compound, system, functional, remark, result
one Sc atom on a free-standing 1H-MoSe2 monolayer with a top-bottom Se vacancy pair at the closest possible separation, transition state for permeation through the layer, r²SCAN+rVV10, -, "out-of-plane distance from the center plane of the sheet 0.53 Å; q_Bader(Sc) 1.40 e; Hirshfeld spin population of Sc, N↑ − N↓ 0.19 Bohr magnetons; net spin magnetization 1 Bohr magnetons; distance of closest approach between Sc and Mo atoms 2.60 Å; distance of closest approach between Sc and Se atoms 2.77 Å"
"one Nb atom on suspended single-layer 1T-HfSe2 with a closest-spaced pair of V_Se, one per face", transition state for permeation through the layer, r²SCAN+rVV10, -, out-of-plane distance from the center plane of the sheet 1.00 Å; q_Bader(Nb) 0.27 e; distance of closest approach between Nb and Se atoms 2.66 Å; distance of closest approach between Nb and Hf atoms 2.72 Å; E_def of the sheet 1.39 eV
Nb (single atom) / free-standing pristine 1L 1T-SnS2, at its most stable site, r²SCAN+rVV10, a lower state that displaces an atom of the sheet isn't counted, "out-of-plane distance from the center plane of the sheet 1.17 Å; q_Bader(Nb) 1.52 e; Hirshfeld spin population of Nb, N↑ − N↓ 0.57 Bohr magnetons; distance of closest approach between Nb and Sn atoms 2.70 Å"
one Na adatom on freestanding intact graphene with the in-plane lattice expanded by 4% biaxially, at its landing site, r²SCAN+rVV10, this method missed its lab check, out-of-plane distance from the center plane of the sheet 2.18 Å